DFT results

According to rev-vdW-DF2//r2SCAN+rVV10, dicobalt hexacarbonyl tert-butylacetylene adsorbed on a free monolayer of MoS2 (coverage 0.72 per nm², intact) (remark: not checked against measurements) has a ΔE_ads (negative means binding) of -0.72 eV. According to transition-state theory on r2SCAN+rVV10, the reaction benzotriazole → C6H4N3* + H* (by N-H scission) on clean copper (111) surface (0.88 nm² supercell, gas pressure 10 Pa) (remark: this method missed its lab check on sticking probabilities) has an Arrhenius activation energy of the reaction from the adsorbed state at 250 °C of 0.59 eV, a log10 of the first-order pre-exponential factor for reaction of the adsorbed species in s⁻¹ at 250 °C of 13.1, a log10 of the surface reaction rate constant relative to the adsorbed state, k in s⁻¹, T = 250 °C of 7.4, a log10 k_r (reverse reaction, k_r in s⁻¹) at 250 °C of 3.8 and a log10 of the reaction probability per impingement at T = 250 °C of -0.5. At the PBEsol ΔSCF on r2SCAN+rVV10 geometries level, an N atom (bonded to 2 Si and 2 Ni of the surface) of reacted NO (split into N (on Ni and Si) and O (on Si)) on pristine NiSi(010) in the Pnma setting with b as the smallest lattice parameter (at a coverage of 0.89/nm²) (remark: its lab check passed, but had no case like this; the thin slab distorts; the surface is metastable, as it has a lower form; other products may be lower) shows a N 1s core-level binding energy relative to E_F (calibrated against one experimental peak) of 396.85 eV. At the HSE level, Pd on Si's site in diamond cubic Si (space group Fd-3m) (in its lowest form at each charge) (remark: the spin is unsure) shows a lowest diagonal component of the elastic dipole tensor in its principal axes, for charge state -1 and a Fermi level at the valence band edge (positive if it swells the crystal) of -8.4 eV, an intermediate principal double-force moment of the defect (elastic dipole, positive = expansive), charge -1, Fermi level at the top of the valence band of -2.5 eV and a largest principal value of the elastic dipole tensor in charge state -1 with the Fermi level at the VBM (positive for lattice expansion) of 7.1 eV. According to RPBE//r2SCAN+rVV10, the reaction Ga(acac)2* + Hacac(g) → Ga(acac)3* + H* (on O) at a top Ga atom (originally bonded to 3 O) on bare beta-Ga2O3(010) (1.37 nm^2 surface supercell) (remark: not checked against measurements; a state may be metastable; crowded by its periodic images; the surface is metastable, as it has a lower form) has a ligand-uptake reaction energy of 0.51 eV. According to GGA-PBEsol, perovskite SrTiO3 with 3 Ba for Sr in 4 formula units (lowest arrangement found, (001) film clamped to the lattice of SrMoO3, space group Pm, pseudocubic axes a ≤ b) (remark: the same calculation in PBEsol on the r2SCAN+rVV10 structure missed its lab check; for one orientation of the dopants) has an ε_∞ along a of 6.14, an ion-clamped dielectric constant along b of 6.14 and an ε_∞ (E ∥ c) of 5.92. At the rev-vdW-DF2 level, H* + Ta(C2H5)Cl4* → C2H6* + TaCl4* on Al-terminated Al3Ta(110) (remark: this method puts whole depositions too far uphill; the program warned about an electronic state) shows a ΔE_r (each adsorbed species calculated separately) of -1.44 eV. At the HSE level, the Y_Si defect in β-silicon nitride (most stable geometry for each charge state) (remark: not checked against measurements) shows a relaxation volume for q = +1, E_F at the VBM of 8.2 Å^3 and a relaxation volume for q = +1, E_F at the CBM of 10.4 Å^3. At the LAK on r2SCAN geometries level, an O atom (neighbours Ga at 1.84 Å (which has 3 O), Ga at 1.88 Å (4 O), In at 2.48 Å (6 O); 3.01 Å from the defect) at an O vacancy (charge +1; the missing O was bonded to 1 In and 2 Ga; nearest metals Ga at 1.8 Å, In at 2.3 Å, Ga at 2.6 Å, Ga at 3.4 Å and Ga at 3.8 Å) in amorphous In-Ga-Zn oxide (In:Ga:Zn = 2:3:1) (remark: not checked against measurements; a learned potential made the glass; this form is never the stable one in HSE06) shows an isotropic ¹⁷O hyperfine constant a_iso of -48.2 MHz, an oxygen-17 principal hyperfine parameter A of smallest magnitude of -35.4 MHz, a ¹⁷O hyperfine principal value (intermediate in magnitude) of -35.6 MHz and a ¹⁷O hyperfine coupling A_zz (largest-magnitude principal value) of -73.6 MHz. According to r2SCAN+rVV10, the reaction HfI4 → HfI3* + I* at a full inhibitor layer of pyridine (bound by pyridine → pyridine*; 2.5 per nm²) on clean ruthenium (0001) surface (simulation cell cross-section 1.57 nm²) (remark: not checked against measurements; the inhibitors move aside, over an unknown barrier) has a reaction energy to the adsorbed products, relative to the separated reactants of -1.76 eV. At the r2SCAN ΔSCF level, an O atom (neighbours Ga at 1.81 Å (which has 4 O), Ga at 1.85 Å (4 O), Zn at 1.99 Å (5 O)) in a-In–Ga–Zn–O with cation ratio In:Ga:Zn = 1:4:1 (sample 1, generated by quenching, no defect introduced) (remark: not checked against measurements; a learned potential made the glass) shows an O 1s core-level binding energy shift relative to the O average in the defect-free film of 0.51 eV. According to HSE06 ΔSCF on r2SCAN geometries, Ag on Ge's site in diamond-cubic Ge (space group Fd-3m) (at the measured lattice, charge -3, atom: Ge with 1 Ag at 2.42 Å and 3 Ge at 2.43 Å, 2.4 Å from the defect) (remark: such values missed their lab check; one k-point can split like atoms by about 0.3 eV) has a ΔBE(Ge 2p) vs. defect-free bulk of -1.34 eV. At the DD-PBE0 on HSE06 geometries level, the Va_Y defect in cubic yttrium oxide (space group Ia-3, cubic) (charge -2, spin 1/2, on the Y site with 6 O at a mean 2.28 Å, about C1 symmetry, nucleus: Y with 6 O at 2.11 to 2.41 Å, 2.41 Å from the atom with the most spin) (remark: this charge is never the stable one; the isotropic part lacks core polarization) shows an A_iso(⁸⁹Y) of 5.14 MHz and a ⁸⁹Y dipolar hyperfine coupling constant T (A∥ = A_iso + 2T) of -0.68 MHz. At the transition-state theory on CCSD(T)//PBE0-D3(BJ) level, the gas-phase reaction SiHMe(OEt)2 → SiMe(OEt) + EtOH (remark: not checked against measurements) shows a log10(k∞/s⁻¹) at 200 °C of -23.3, a log10(k∞/s⁻¹) at 300 °C of -16.9 and a log10(k∞/s⁻¹) at 400 °C of -12.4. At the PBEsol + Boltzmann transport with a constant mean free path level, SnAuLi2 (space group F-43m, cubic) (at the r2SCAN equilibrium geometry) (remark: not checked against measurements) shows a transverse Lorentz-force magnetoresistance Δρ/ρ (mean over three axes, B × MFP = 100 T nm) of 0.70 %, a transverse Lorentz-force magnetoresistance Δρ/ρ (mean over three axes, B × MFP = 1000 T nm) of 22 %, a longitudinal Lorentz-force magnetoresistance Δρ/ρ_0 (three-axis mean, B × mean free path = 100 T nm) of 0.74 % and a longitudinal Lorentz-force magnetoresistance Δρ/ρ_0 (three-axis mean, B × mean free path = 1000 T nm) of 18 %. According to HSE, interstitial Ti diffusion in ferroelectric orthorhombic hafnium oxide (path: the lowest for long-range travel along one line, charge +2) (remark: depends on the cell's size; a change of spin could lower the barrier; the supercell may bias an open shell's anisotropy; not checked against measurements) has a lowest eigenvalue of the saddle-point elastic dipole tensor relative to the orientation-averaged ground state (positive for lattice expansion) of -18.1 eV, a middle eigenvalue of ΔP = P_saddle − ⟨P_ground state⟩, with ⟨ ⟩ the average over orientations (positive for lattice expansion) of -3.8 eV and a largest principal value of the saddle-point elastic dipole tensor relative to the orientationally averaged ground-state dipole tensor (positive for lattice expansion) of 14.6 eV.